{"compound": "rhombohedral InAl₂BSb₄ (112̄0)", "space_group": "R3m, rhombohedral", "system": "film thickness 8.4 Å", "method": "r2SCAN meta-GGA", "calculated band gap [eV]": 0.74}
{"compound": "orthorhombic Ge₅Si (010)", "space_group": "Imm2, orthorhombic", "system": "hydrogen-terminated film, 12.1 Å thick", "method": "DFT (PBE)", "ionization potential [eV]": 4.43}
{"compound": "rhombohedral MgZnO₂ (101̄0)", "space_group": "R3̄m, rhombohedral", "system": "film thickness 3.5 Å", "method": "HSE06@PBE", "ionization potential [eV]": 6.83}
{"compound": "monoclinic Sb₄Se₃Te₃", "space_group": "Pm, monoclinic", "system": "two-dimensional crystal, 2-layer", "method": "HSE06 hybrid DFT", "remark": "doubtful", "electron affinity [eV]": 3.83}
{"compound": "Sn", "system": "slab cut parallel to the (110) plane, ≈12 Å thick, Sn → Si substitution at the outermost Sn sites", "method": "DFT-LDA", "work function [eV]": 4.92}
{"compound": "L12 Ni₃Mn (111)", "system": "film thickness 8.1 Å", "method": "MEAM (force field)", "surface energy [J/m2]": 1.56}
{"compound": "trigonal BeCl₂", "space_group": "P3̄m1, trigonal", "system": "two-dimensional crystal, 3-layer", "method": "PBE+D3(BJ)", "cleavage energy [J/m2]": 0.23}
{"compound": "rhombohedral MgCdZn₂S₄", "space_group": "R3m, rhombohedral", "system": "P(S) center (next to 1 Mg and 3 Zn), x_P = 25%", "method": "DFT (PBE)", "calculated widest gap near the Fermi level [eV]": 0.718, "calculated gap between filled and empty levels [eV]": 0.000}
{"compound": "trigonal SnSSe", "space_group": "P3m1, trigonal", "system": "Te(Se) center (site 2 of 3), 1-in-12 replacement", "method": "PBE+D3(BJ)", "substitution energy [eV]": 0.63}
{"compound": "orthorhombic In₃P₂As", "space_group": "Imm2, orthorhombic", "system": "neutral P(In) center (next to 1 As and 3 P), 30-atom supercell, referenced to the pure elements", "method": "SevenNet-0 (machine-learned potential)", "formation energy [eV]": 1.11}
{"compound": "Al2PAs", "space_group": "R3m", "system": "(11-20) surface, 17.8 Å film", "method": "DFT-LDA", "ionization potential [eV]": 5.51}
{"compound": "monoclinic GeSi₃O₈", "space_group": "C2, monoclinic", "system": "Al(Si) center (site 2 of 2), 1-in-6 replacement", "method": "DFT (PBEsol)", "net spin moment of the cell [μB]": 1, "largest spin moment on one atom [μB]": 0.100}